According to scalar-relativistic CCSD(T), an isolated pair of neutral Sb and Pt atoms (lowest electronic state found, relative to the separate atoms) (remark: not checked against measurements; lacks spin-orbit coupling, which matters here) has an energy relative to the separated atoms at R = 2 Å of -0.991 eV and an energy relative to the separated atoms at R = 2.2 Å of -2.889 eV.
According to scalar-relativistic Hartree-Fock, an isolated neutral Mg–Br atom pair (ΔE = E_pair − ΣE_atom, lowest electronic state identified) (remark: not checked against measurements) has an energy relative to the separated atoms at R = 0.2 Å of 8048.9 eV, an energy relative to the separated atoms at R = 0.25 Å of 5056.0 eV, an energy relative to the separated atoms at R = 0.3 Å of 3311.1 eV, an energy relative to the separated atoms at R = 0.35 Å of 2248.0 eV, an energy relative to the separated atoms at R = 0.4 Å of 1584.9 eV and an energy relative to the separated atoms at R = 0.45 Å of 1158.6 eV.
According to scalar-relativistic ωB97M-V, an isolated neutral Ar–Y atom pair (ΔE = E_pair − ΣE_atom, lowest electronic state identified) (remark: not checked against measurements) has an energy relative to the separated atoms at R = 0.6 Å of 756.4 eV, an energy relative to the separated atoms at R = 0.7 Å of 477.1 eV, an energy relative to the separated atoms at R = 0.8 Å of 312.6 eV, an energy relative to the separated atoms at R = 0.9 Å of 206.8 eV, an energy relative to the separated atoms at R = 1 Å of 138.0 eV and an energy relative to the separated atoms at R = 1.1 Å of 94.20 eV.
According to scalar-relativistic CCSD(T), an isolated neutral P–Ti atom pair (ΔE = E_pair − ΣE_atom, lowest electronic state identified) (remark: not checked against measurements) has an energy relative to the separated atoms at R = 0.45 Å of 982.3 eV, an energy relative to the separated atoms at R = 0.5 Å of 734.8 eV, an energy relative to the separated atoms at R = 0.6 Å of 442.7 eV, an energy relative to the separated atoms at R = 0.7 Å of 285.5 eV, an energy relative to the separated atoms at R = 0.8 Å of 184.7 eV and an energy relative to the separated atoms at R = 0.9 Å of 114.6 eV.